| Formula | Space group | Case | Theory | Result |
|---|---|---|---|---|
| orthorhombic Hf5 N2 Sc2 Zr1 | Amm2, No. 38 | under biaxial strain of -1.5% in the (100) plane | PET-OMat-S (machine-learned potential) | volume 18.3 Å³ per atom |
| CrSe2 | P63/mmc | -1% biaxial strain in the (0001) plane | r2SCAN+rVV10 | energy relative to the unstrained cell 2.636 meV/atom; mean in-plane stress, positive in tension -2.223 GPa |